DFT results

Compound  Space group  Theory  Electron density-of-states effective mass [m_0]  Conduction-band effective DOS at 300 K [per cm³]  Hole effective mass [m_0]  Hole DOS mass mdh [m_0]  Effective DOS Nv (T = 300 K) [per cm³]  Valence-band separation Ev1 − Ev2 [eV]
rhombohedral ordered Ga0.5Al0.5F3  R-3  r2SCAN meta-GGA  0.58  1.1e+19  7.7  16  1.6e+21  0.00